Computed values

magnesium zinc oxide MgZn2O3 (I-4m2), under 8 GPa pressure by DFT (PBEsol) (remark: without LO-TO splitting) -> highest zone-center phonon frequency 614 cm-1
yttrium scandium nitride Y5ScN6 (C2/m) by r2SCAN meta-GGA (remark: without LO-TO splitting) -> highest zone-center phonon frequency 586 cm-1